{"compound": "Mn4O7F", "space_group": "Pc", "method": "r2SCAN+U", "minimum manganese–oxygen bond distance d_min [Å]": 1.83, "minimum manganese–fluorine bond distance d_min [Å]": 1.98}
{"compound": "RbAl(NH2)4", "space_group": "P4/n", "method": "r2SCAN+rVV10", "minimum nitrogen–hydrogen bond distance d_min [Å]": 1.02, "minimum aluminum–nitrogen bond distance d_min [Å]": 1.86, "minimum rubidium–nitrogen bond distance d_min [Å]": 3.24}
{"compound": "La2Pt4Zn5", "space_group": "Fmmm", "method": "DFT-r2SCAN", "minimum platinum–zinc bond distance d_min [Å]": 2.54, "minimum lanthanum–platinum bond distance d_min [Å]": 3.09}
{"compound": "SrMg", "space_group": "C2/m", "method": "DFT-r2SCAN", "Mg–Mg nearest-neighbor distance [Å]": 3.09, "minimum strontium–magnesium bond distance d_min [Å]": 3.70}
{"compound": "SrPd2Si2", "space_group": "Fddd", "method": "DFT-r2SCAN", "minimum palladium–silicon bond distance d_min [Å]": 2.42, "minimum strontium–palladium bond distance d_min [Å]": 3.25}
{"compound": "CaMgMnF6", "space_group": "P-31c", "method": "r2SCAN+U", "minimum magnesium–fluorine bond distance d_min [Å]": 1.99, "minimum manganese–fluorine bond distance d_min [Å]": 2.15, "minimum calcium–fluorine bond distance d_min [Å]": 2.25}
{"compound": "Sc4Pt5Al", "space_group": "P4/mmm", "method": "DFT-r2SCAN", "minimum platinum–aluminum bond distance d_min [Å]": 2.70, "minimum scandium–platinum bond distance d_min [Å]": 2.82}
{"compound": "MnRu3Al2", "space_group": "Cmmm", "method": "DFT-r2SCAN", "minimum ruthenium–aluminum bond distance d_min [Å]": 2.56, "minimum manganese–ruthenium bond distance d_min [Å]": 2.57}
{"compound": "Cs2U4Nb4O23", "space_group": "Cm", "method": "DFT-r2SCAN", "minimum uranium–oxygen bond distance d_min [Å]": 1.80, "minimum niobium–oxygen bond distance d_min [Å]": 1.85, "minimum cesium–oxygen bond distance d_min [Å]": 3.18}
{"compound": "Rb2Ga(IO3)6", "space_group": "R-3", "method": "DFT-r2SCAN", "minimum iodine–oxygen bond distance d_min [Å]": 1.80, "minimum gallium–oxygen bond distance d_min [Å]": 1.97, "minimum rubidium–oxygen bond distance d_min [Å]": 2.97}
{"compound": "Fe4Pt5Zn", "space_group": "P4/mmm", "method": "DFT-r2SCAN", "minimum iron–platinum bond distance d_min [Å]": 2.67, "minimum platinum–zinc bond distance d_min [Å]": 2.67}
{"compound": "CuAu4Zn4", "space_group": "I4/mmm", "method": "DFT-r2SCAN", "minimum copper–gold bond distance d_min [Å]": 2.66, "minimum gold–zinc bond distance d_min [Å]": 2.69}
{"compound": "Sr4PdAu3", "space_group": "Pmm2", "method": "DFT-r2SCAN", "minimum palladium–gold bond distance d_min [Å]": 2.87, "Au–Au nearest-neighbor distance [Å]": 2.92, "minimum strontium–palladium bond distance d_min [Å]": 3.20, "minimum strontium–gold bond distance d_min [Å]": 3.24}
{"compound": "Pa2O2SeS2", "space_group": "R-3m", "method": "r2SCAN+rVV10", "minimum protactinium–oxygen bond distance d_min [Å]": 2.22, "minimum protactinium–sulfur bond distance d_min [Å]": 2.75, "minimum oxygen–selenium bond distance d_min [Å]": 3.02}
{"compound": "ZnGa3Sb4", "space_group": "I-42m", "method": "r2SCAN+rVV10", "minimum zinc–antimony bond distance d_min [Å]": 2.61, "minimum gallium–antimony bond distance d_min [Å]": 2.64}
{"compound": "CaYPtAu", "space_group": "Amm2", "method": "DFT-r2SCAN", "minimum platinum–gold bond distance d_min [Å]": 2.88, "minimum calcium–platinum bond distance d_min [Å]": 2.96, "minimum yttrium–platinum bond distance d_min [Å]": 2.98}
{"compound": "C5H6O4S3", "space_group": "C2/c", "method": "r2SCAN+rVV10", "minimum hydrogen–oxygen bond distance d_min [Å]": 1.01, "minimum carbon–hydrogen bond distance d_min [Å]": 1.09, "minimum carbon–oxygen bond distance d_min [Å]": 1.22, "minimum carbon–sulfur bond distance d_min [Å]": 1.64}
{"compound": "CrMnCo2", "space_group": "I4/mmm", "method": "DFT-r2SCAN", "Co–Co nearest-neighbor distance [Å]": 2.49, "minimum chromium–manganese bond distance d_min [Å]": 2.49}
{"compound": "CsCdP3O9", "space_group": "Pnma", "method": "DFT-r2SCAN", "minimum phosphorus–oxygen bond distance d_min [Å]": 1.47, "minimum cadmium–oxygen bond distance d_min [Å]": 2.24, "minimum cesium–oxygen bond distance d_min [Å]": 3.13}
{"compound": "Cu3NpBr8", "space_group": "R-3m", "method": "r2SCAN+rVV10", "minimum copper–bromine bond distance d_min [Å]": 2.51, "minimum neptunium–bromine bond distance d_min [Å]": 2.77}
{"compound": "ScPt2Zn", "space_group": "I4/mmm", "method": "DFT-r2SCAN", "minimum platinum–zinc bond distance d_min [Å]": 2.77, "minimum scandium–platinum bond distance d_min [Å]": 2.77}
{"compound": "Ag5Al6", "space_group": "Cm", "method": "DFT-r2SCAN", "minimum silver–aluminum bond distance d_min [Å]": 2.73, "Al–Al nearest-neighbor distance [Å]": 2.74}
{"compound": "La2Ag3Zn", "space_group": "Pmm2", "method": "DFT-r2SCAN", "minimum silver–zinc bond distance d_min [Å]": 2.68, "Ag–Ag nearest-neighbor distance [Å]": 2.79, "minimum lanthanum–silver bond distance d_min [Å]": 3.23, "minimum lanthanum–zinc bond distance d_min [Å]": 3.26}
{"compound": "La3Cu2In3", "space_group": "P-62m", "method": "DFT-r2SCAN", "minimum copper–indium bond distance d_min [Å]": 3.01, "minimum lanthanum–copper bond distance d_min [Å]": 3.10}
{"compound": "CaPd3Au2", "space_group": "P6/mmm", "method": "DFT-r2SCAN", "Pd–Pd nearest-neighbor distance [Å]": 2.70, "minimum palladium–gold bond distance d_min [Å]": 2.74, "minimum calcium–gold bond distance d_min [Å]": 3.11}
{"compound": "Ti2Mo2C3", "space_group": "C2/m", "method": "DFT-r2SCAN", "minimum titanium–carbon bond distance d_min [Å]": 2.08, "minimum molybdenum–carbon bond distance d_min [Å]": 2.09}
{"compound": "CeNpSbN2", "space_group": "I4mm", "method": "DFT-r2SCAN", "minimum neptunium–nitrogen bond distance d_min [Å]": 2.22, "minimum cerium–nitrogen bond distance d_min [Å]": 2.29, "minimum neptunium–antimony bond distance d_min [Å]": 3.48}
{"compound": "CsPb2TiCl8", "space_group": "P-1", "method": "r2SCAN+U+rVV10", "minimum titanium–chlorine bond distance d_min [Å]": 2.42, "minimum lead–chlorine bond distance d_min [Å]": 2.73, "minimum cesium–chlorine bond distance d_min [Å]": 3.45}
{"compound": "Sc4NiRu3", "space_group": "P4/mmm", "method": "DFT-r2SCAN", "minimum scandium–ruthenium bond distance d_min [Å]": 2.75, "minimum scandium–nickel bond distance d_min [Å]": 2.76}
{"compound": "CdGaF5·7H2O", "space_group": "P-1", "method": "r2SCAN+rVV10", "minimum oxygen–hydrogen bond distance d_min [Å]": 0.97, "minimum hydrogen–fluorine bond distance d_min [Å]": 1.63, "minimum gallium–fluorine bond distance d_min [Å]": 1.87, "minimum cadmium–oxygen bond distance d_min [Å]": 2.24}
{"compound": "Ca3Au2In9", "space_group": "Immm", "method": "DFT-r2SCAN", "In–In nearest-neighbor distance [Å]": 2.87, "minimum gold–indium bond distance d_min [Å]": 2.90, "minimum calcium–gold bond distance d_min [Å]": 3.25, "minimum calcium–indium bond distance d_min [Å]": 3.39}
{"compound": "CrMnPd4Ga2", "space_group": "P4/mmm", "method": "DFT-r2SCAN", "minimum manganese–palladium bond distance d_min [Å]": 2.68, "minimum palladium–gallium bond distance d_min [Å]": 2.68, "minimum chromium–palladium bond distance d_min [Å]": 2.71}